When a Hf_Al-Vac_La pair in rhombohedral LaAlO3 (space group R-3c) (global-minimum configuration found for each charge state) is calculated with HSE06 (remark: not checked against measurements), the (−/2−) thermodynamic transition level above the valence band edge is 0.71 eV.
When Zn2SnO4 (P4122) with Al on 6.25% of the Zn sites (1.5×10²¹ cm⁻³) (periodic array of neutral dopants, site beside 6 O, at the undoped r2SCAN lattice, site symmetry 2, no spin-orbit coupling) is calculated with LAK on r2SCAN geometries (remark: the same calculation in HSE06 missed its lab check), the band-filling shift of the absorption edge for as many electrons in the rigid bands of the dopant-free host is 1.357 eV, the m*e,opt of the undoped host in the RBA at matched carrier density is 0.466 m0 and the bare plasma energy for the same number of electrons in the rigid bands of the undoped host is 2.14 eV.
We ran PBEsol on a free-standing (0001) nanofilm (thickness 1.19 nm) of Co (space group P6_3/mmc) (6 atomic planes, ordered array of 9.6 O adatoms per nm² on the upper surface, at 300 K, current flow in the [11-20] direction) (remark: not checked against measurements) and found that its conductance per unit width in the ballistic limit (Fermi energy shifted by -0.2 eV) is 12.9 G₀/nm, its conductance per unit width in the ballistic limit (Fermi energy shifted by -0.1 eV) is 13.5 G₀/nm, its conductance per unit width in the ballistic limit (Fermi energy shifted by +0.1 eV) is 14.0 G₀/nm and its conductance per unit width in the ballistic limit (Fermi energy shifted by +0.2 eV) is 14.1 G₀/nm.
We ran PBE0-D3(BJ)/SMD//B3LYP-D4 on water-induced Ge–Si bond scission in aqueous GeH2(SiH3)-SiH3 (a molecular model of SiGe) (in neat water with 4 additional explicit waters, direct route without adduct formation) (remark: this method missed its lab check; in ωB97M-V/SMD it lies below a neighboring minimum, so is no barrier from that side) and found that its ΔG‡ of the second TS (Ge–O scission with H transfer, 25 °C) measured from the separated reactants is 177.1 kJ/mol.
We ran optB88-vdW on rev-vdW-DF2 geometries on an ordered monolayer of the sulfonic acid C12H26O3S (R-SO3H → RSO3* + H*, R = dodecyl, H* on a surface anion) on pristine α-Al2O3(1-102) (remark: this kind of calculation missed its lab check) and found that its packing density with the lower energy per molecule (2.74 vs. 4.11) is 4.11 molecules/nm².
When vacancy-mediated Os diffusion in ZrC (space group Fm-3m) (substituting for Zr, as a complex with a vacant Zr site) is calculated with RPBE on r2SCAN geometries (remark: not checked against measurements; a lower path may be missing; activation energies built on it missed their lab check), the activation energy for migration in three dimensions is 5.03 eV and the E_saddle,max (solute hops) − E_min (solute–vacancy pair) is 4.84 eV.
We ran r2SCAN on a V_O–2F complex near the Al2O3/Ge(001) interface (located 0.4 Å into the amorphous Al2O3 film from interface 1, the upper (001) germanium surface) (remark: one site in one model; not checked against measurements) and found that its Eb relative to 2 free F atoms (positive if bound), at fixed charge q = 0 is 9.18 eV, its Eb relative to 2 isolated F atoms (Eb > 0 if bound), EF at the valence band maximum of Ge is 9.18 eV, its energy to remove 2 F atoms to the free-atom limit, Fermi level at the Ge midgap is 9.18 eV and its Eb relative to 2 isolated F atoms (Eb > 0 if bound), EF at the conduction band minimum of Ge is 9.18 eV.
We ran r2SCAN+rVV10 on the band of the scissor of SiH2 bonded to C and Si (one mode per cell) at the reacting site after the step SiH3CH3(g) → SiH2CH3* + H* (at an adatom and the nearest rest atom (bare Si and bare Si)) on clean Si(111)-2×2 with adatoms (computational cell 1.5 nm² in area) (remark: not checked against measurements; the product may have lower forms) and found that its surface-normal component of the infrared intensity per cell is 2.1 km/mol.
We ran r2SCAN on interstitial hydrogen near the interfaces of SiO2 with the two polar faces of 4H-SiC (model 3) (1.4 Å into the amorphous SiO2 from interface 1, the Si face, (0001), of 4H-SiC against SiO2, bonded to 1 C at charge +1, bonded to 1 C at charge -1, Fermi level at the VBM of 4H-SiC, against H2 molecules) (remark: one site in one model; not checked against measurements) and found that its formation energy of the defect with charge q = -1 is 2.03 eV.
We ran r2SCAN with HSE06 band edges on Gd on Ge's site in α-quartz GeO2 (space group P3121) (in the growth that favours it most, with chemical potentials relative to the elements of -8.48 eV for Gd and -3.08 eV for Ge) (remark: not converged with the cell's size; the guest's 4f shell is frozen; not checked against measurements) and found that its formation energy in the +2 charge state with the Fermi level at the valence band maximum is 0.58 eV, its formation energy in the +1 charge state with the Fermi level at the valence band maximum is 2.24 eV, its formation energy in the -1 charge state with the Fermi level at the valence band maximum is 6.21 eV and its energy of defect formation with the Fermi level at the gap centre is 3.47 eV.
When Ir(MeCp)(cod) adsorbed on Ir(111) precovered with 7.4 O per nm² (1.61 nm² cell, cod: 1,5-cyclooctadiene) is calculated with optB88-vdW//rev-vdW-DF2 (remark: the same calculation in rev-vdW-DF2 missed its lab check on clean surfaces; includes a transfer of charge that depends on the cell, and is probably overstated), the adsorbate binding energy (negative = attractive) is -1.52 eV.
We ran LDA on a perovskite BaZrO3 supercell of 8 formula units with 1 Ba replaced by La and another 1 by Na (lowest-energy arrangement found, stress-free relaxation, SG P-4m2, pseudocubic axes chosen so a ≤ b ≤ c, single domain at 0 K with strain fixed) (remark: the same calculation in r2SCAN+rVV10 missed its lab check) and found that its Tr(ε_static)/3 is 46.5, its static dielectric constant ε0 in the a direction is 45.5, its total (electronic + ionic) dielectric constant along b is 45.5 and its c-axis static κ is 48.4.
We ran rev-vdW-DF2 on the band of the symmetric N-H stretch of NH2 bonded to Hf (one mode per cell) at the reacting site after the step O-HfBr3* + NH3 → O-HfBr2(NH2)* + HBr (earlier: HfBr4 binds at O-H and loses Br as HBr) on Q³ α-cristobalite SiO2(101) surface (4.9 SiOH nm⁻²) (computational cell 1.6 nm² in area) (remark: the product may have lower forms) and found that its average interatomic distance in the bonds that stretch is 1.024 Å.
When the reaction Ni(iPr-dad)2(g) + 2 H2(g) + 2 SiH4(g) → NiSi2(s) + 8 C2H4(g) + 4 NH3(g) (iPr-dad: 1,4-diisopropyl-1,4-diazabutadiene) is calculated with RPBE//rev-vdW-DF2 (remark: this method missed its lab check, putting depositions too far uphill), the ΔE_rxn (electronic) is -1.05 eV, the Gibbs free energy change at 200 °C for gaseous reactants and products each at 1 bar is -6.61 eV, the Gibbs free energy change at 300 °C for gaseous reactants and products each at 1 bar is -7.83 eV and the Gibbs free energy change at 400 °C for gaseous reactants and products each at 1 bar is -9.02 eV.
When the band of the Si-N stretch of NH2 bonded to Si (2 modes per cell) at the reacting site after the step N-H* + HfCp(NMe2)3 → N-Hf(C5H5)(NMe2)2* + HNMe2 on β-Si3N4(0001) with 6.0 NH2/nm² and 6.0 NH/nm² (computational cell 1.5 nm² in area) is calculated with PBEsol (remark: not checked against measurements; the product may have lower forms), the surface-normal component of the infrared intensity per cell is 1.7 km/mol.
We ran r2SCAN on wurtzite GaN doped with 8.33% In on the cation sites ((0001) film with εxx = εyy = -2% in the film plane, one Ga44In4N48 SQS supercell, all dipoles reversed together via the layered hexagonal structure) (remark: the same calculation in r2SCAN+rVV10 missed its lab check; real films switch at far lower fields) and found that its intrinsic switching field from the maximum slope of the energy path, forward is 55.4 MV/cm and its intrinsic coercive field from the maximum slope of the switching path, backward is 51.9 MV/cm.